Zn2La2O5 (space group Pnma) by HSE06 hybrid DFT -> theoretical least direct gap 3.40 eV
Ba3Zr2O7 (space group I4/mmm) by HSE06 hybrid DFT -> theoretical least direct gap 4.87 eV, theoretical band gap with spin-orbit coupling 4.71 eV, density 6.13 g/cm³, energy above competing phases -1 meV/atom
Sb2PSe2 (space group C2/m) by HSE06 hybrid DFT -> theoretical least direct gap 0.55 eV
Sn3Ba2O8 (space group C2/m) by r2SCAN meta-GGA -> theoretical least direct gap 3.34 eV
K-phase YSiO2N (space group C2/c) by HSE06 hybrid DFT -> theoretical least direct gap 5.78 eV
ZrMoO4 (space group C2/m) by HSE06 hybrid DFT -> theoretical least direct gap 1.17 eV, theoretical band gap with spin-orbit coupling 0.69 eV
K3O3N (space group I4cm) by HSE06 hybrid DFT -> theoretical least direct gap 1.39 eV
SrBaO2 (space group R-3m) by r2SCAN meta-GGA -> theoretical least direct gap 3.03 eV